Task: estimate the r2SCAN molecular dynamics result for the recoil ejection of NH3 from the surface of AlN(0001) with three of every four top Al atoms bonded to NH2 and the fourth to NH3 (single trajectory, recoil energy 2.618 eV, whole NH3 group kicked along the outward surface normal, 1 N–Al bond to the surface, group's N atom 0.61 Å below the topmost atom, 1.00 nm² cell, 0 K) (remark: may be off, as the trajectory didn't conserve energy well).
Answer: magnetic moment summed over the atomic spheres of the NH3 at 10.3 fs 0.00 μ_B, magnetic moment summed over the atomic spheres of the NH3 at 23.8 fs 0.00 μ_B, magnetic moment summed over the atomic spheres of the NH3 at 40.3 fs 0.00 μ_B, magnetic moment summed over the atomic spheres of the NH3 at 64.3 fs 0.00 μ_B, magnetic moment summed over the atomic spheres of the NH3 at 89.8 fs 0.00 μ_B and magnetic moment summed over the atomic spheres of the NH3 at 119.8 fs 0.00 μ_B